{"formula": "glassy (Ta2O5)0.681(SrO)0.202(MgO)0.118", "xc": "r²SCAN", "remark": "a learned potential made the glass", "static relative permittivity": 18.5}